First-principles data

compound; case; theory; remark; piezoelectric constant e33 [C/m²]; piezoelectric constant e31 [C/m²]; piezoelectric constant e15 [C/m²]; piezoelectric constant e31,f of a clamped film [C/m²]
wurtzite polymorph of Al0.75Sc0.25N with As substituting for 4.17 of every 100 anions; unstressed single-domain crystal, disorder represented by a single Al36Sc12N46As2 quasirandom cell; r2SCAN+rVV10; not checked against measurements; 1.98; -0.61; -0.25; -1.48